Simulation summary

| Compound | Space group | System | Theory | Remark | Result |
|---|---|---|---|---|---|
| NaLaIn2Cl6 | R3 | - | MACE-MPA-0 (machine-learned potential) | - | shear modulus (Hill average) 3.69 GPa; Young's modulus (Hill average) 10.21 GPa; elastic constant C11 20.41 GPa; elastic constant C12 15.62 GPa; elastic constant C13 10.00 GPa; elastic constant C33 18.99 GPa |
| Sr4Zn3Ga | Pmm2 | - | PET-MAD-S 1.6 (machine-learned potential) | - | shear modulus (Hill average) 13.02 GPa; Young's modulus (Hill average) 33.83 GPa; Poisson's ratio (Hill average) 0.299; longitudinal speed of sound in a polycrystal 3.320 km/s; transverse speed of sound in a polycrystal 1.779 km/s; elastic Debye temperature 188.1 K |
| Mo2Ru3Co3 | Amm2 | - | PET-OMat-S (machine-learned potential) | - | shear modulus (Hill average) 121.9 GPa; Young's modulus (Hill average) 314.5 GPa; Poisson's ratio (Hill average) 0.290; longitudinal speed of sound in a polycrystal 6.195 km/s; transverse speed of sound in a polycrystal 3.371 km/s; elastic Debye temperature 476.2 K |
| Au3Al5 | Pmmm | - | EAM (force field) | doubtful: the cell is unstable against strain in DFT | shear modulus (Hill average) 23.16 GPa; Young's modulus (Hill average) 64.39 GPa; Poisson's ratio (Hill average) 0.390; longitudinal speed of sound in a polycrystal 3.796 km/s; transverse speed of sound in a polycrystal 1.612 km/s; elastic Debye temperature 211.4 K |
| Nb6GaPb | Pm-3 | - | SevenNet-0 (machine-learned potential) | - | shear modulus (Hill average) 47.97 GPa; Young's modulus (Hill average) 131.6 GPa; elastic constant C11 253.1 GPa; elastic constant C12 130.0 GPa; elastic constant C44 40.57 GPa; Poisson's ratio (Hill average) 0.372 |
| CoPtTi2Si4 | Pm | - | MACE-MPA-0 (machine-learned potential) | doubtful: it relaxed to a cell whose proportions differ from the given one's by over 8% | shear modulus (Hill average) 48.98 GPa; Young's modulus (Hill average) 130.0 GPa; Poisson's ratio (Hill average) 0.327; longitudinal speed of sound in a polycrystal 5.352 km/s; transverse speed of sound in a polycrystal 2.713 km/s; elastic Debye temperature 372.0 K |
| Hf2Co2Cu | P4/mbm | keeping the Hf2Co2Au lattice | PET-OMat-S (machine-learned potential) | - | shear modulus (Hill average) 36.51 GPa; Young's modulus (Hill average) 99.52 GPa; elastic constant C11 148.7 GPa; elastic constant C12 92.45 GPa; elastic constant C13 114.5 GPa; elastic constant C33 159.0 GPa |
| MgZr3O | Cmcm | - | PET-MAD-S 1.6 (machine-learned potential) | - | shear modulus (Hill average) 60.99 GPa; Young's modulus (Hill average) 153.6 GPa; Poisson's ratio (Hill average) 0.259; longitudinal speed of sound in a polycrystal 5.766 km/s; transverse speed of sound in a polycrystal 3.288 km/s; elastic Debye temperature 411.5 K |
| Sr3Ge2O7 | I4/mmm | - | SevenNet-0 (machine-learned potential) | - | shear modulus (Hill average) 75.02 GPa; Young's modulus (Hill average) 188.1 GPa; highest zone-centre vibration of the computed cell 653.3 cm⁻¹; Poisson's ratio (Hill average) 0.254; longitudinal speed of sound in a polycrystal 6.320 km/s; transverse speed of sound in a polycrystal 3.631 km/s |
| TaCu2 | Fmmm | - | MACE-MPA-0 (machine-learned potential) | - | shear modulus (Hill average) 56.55 GPa; Young's modulus (Hill average) 150.9 GPa; highest zone-centre vibration of the computed cell 195.2 cm⁻¹; Poisson's ratio (Hill average) 0.334; longitudinal speed of sound in a polycrystal 4.324 km/s; transverse speed of sound in a polycrystal 2.159 km/s |
| Fe3Ni5 | R-3m | - | MEAM (force field) | - | shear modulus (Hill average) 72.32 GPa; Young's modulus (Hill average) 191.6 GPa; elastic constant C11 308.6 GPa; elastic constant C12 135.3 GPa; elastic constant C13 111.9 GPa; elastic constant C33 302.9 GPa |
| Sr2Au6Sn | C2/m | - | PET-OMat-S (machine-learned potential) | - | shear modulus (Hill average) 15.17 GPa; Young's modulus (Hill average) 42.16 GPa; Poisson's ratio (Hill average) 0.390; longitudinal speed of sound in a polycrystal 2.704 km/s; transverse speed of sound in a polycrystal 1.149 km/s; elastic Debye temperature 134.6 K |
| MgScAlHfO6 | R3 | - | MACE-MPA-0 (machine-learned potential) | - | shear modulus (Hill average) 85.66 GPa; Young's modulus (Hill average) 219.4 GPa; elastic constant C11 315.6 GPa; elastic constant C12 130.4 GPa; elastic constant C13 92.47 GPa; elastic constant C33 255.9 GPa |
| Au3Ag7 | C2/m | - | EAM (force field) | - | shear modulus (Hill average) 34.19 GPa; Young's modulus (Hill average) 93.45 GPa; Poisson's ratio (Hill average) 0.366; longitudinal speed of sound in a polycrystal 3.493 km/s; transverse speed of sound in a polycrystal 1.604 km/s; elastic Debye temperature 210.0 K |
| Au5AsS4 | P-1 | - | PET-OMat-S (machine-learned potential) | doubtful: it relaxed to a cell whose proportions differ from the given one's by over 8% | shear modulus (Hill average) 13.47 GPa; Young's modulus (Hill average) 36.20 GPa; Poisson's ratio (Hill average) 0.344; longitudinal speed of sound in a polycrystal 2.475 km/s; transverse speed of sound in a polycrystal 1.208 km/s; elastic Debye temperature 145.6 K |
| ordered In2P0.5Sb0.5Bi | I-4 | - | PET-OMAD-S (machine-learned potential) | - | shear modulus (Hill average) 17.74 GPa; Young's modulus (Hill average) 46.49 GPa; elastic constant C11 56.23 GPa; elastic constant C12 33.68 GPa; elastic constant C13 33.02 GPa; elastic constant C33 55.55 GPa |
| Ba2AuP | R3m | - | N12 | - | shear modulus (Hill average) 13.07 GPa; Young's modulus (Hill average) 33.56 GPa; elastic constant C11 44.20 GPa; elastic constant C12 19.62 GPa; elastic constant C13 15.87 GPa |
| pyrite-type plumbic oxide | - | - | AM05 | - | shear modulus (Hill average) 58.82 GPa; Young's modulus (Hill average) 155.5 GPa; elastic constant C11 210.5 GPa; elastic constant C12 113.4 GPa; elastic constant C44 66.85 GPa; Poisson's ratio (Hill average) 0.322 |
| Ca2LaRuO6 | P-1 | - | MACE-MPA-0+D3(BJ) (machine-learned potential) | doubtful | shear modulus (Hill average) 38.49 GPa; Young's modulus (Hill average) 105.0 GPa; Poisson's ratio (Hill average) 0.364; longitudinal speed of sound in a polycrystal 6.026 km/s; transverse speed of sound in a polycrystal 2.783 km/s; elastic Debye temperature 388.2 K |
| WPtGe | Pnma | - | PET-OMat-S (machine-learned potential) | - | shear modulus (Hill average) 47.80 GPa; Young's modulus (Hill average) 133.6 GPa; Poisson's ratio (Hill average) 0.398; longitudinal speed of sound in a polycrystal 4.188 km/s; transverse speed of sound in a polycrystal 1.727 km/s; elastic Debye temperature 232.9 K |
| ScY2AlGaN5 | Cm | - | PET-OMat-S (machine-learned potential) | - | shear modulus (Hill average) 42.54 GPa; Young's modulus (Hill average) 114.4 GPa; Poisson's ratio (Hill average) 0.345; longitudinal speed of sound in a polycrystal 6.289 km/s; transverse speed of sound in a polycrystal 3.061 km/s; elastic Debye temperature 422.4 K |
| CeCu2BiO2Se2 | P4mm | - | MACE-MPA-0 (machine-learned potential) | - | shear modulus (Hill average) 25.76 GPa; Young's modulus (Hill average) 68.25 GPa; elastic constant C11 129.2 GPa; elastic constant C12 42.08 GPa; elastic constant C13 43.84 GPa; elastic constant C33 80.50 GPa |
| Ca2MnS3 | P-3m1 | - | MACE-MPA-0 (machine-learned potential) | not the ground state | shear modulus (Hill average) 35.43 GPa; Young's modulus (Hill average) 89.81 GPa; elastic constant C11 109.7 GPa; elastic constant C12 43.28 GPa; elastic constant C13 40.51 GPa; elastic constant C33 111.0 GPa |
| YZrTaO6 | P-31c | - | DFT (PBEsol) | - | shear modulus (Hill average) 74.42 GPa; Young's modulus (Hill average) 192.9 GPa; elastic constant C11 316.4 GPa; elastic constant C12 151.8 GPa; elastic constant C13 105.0 GPa |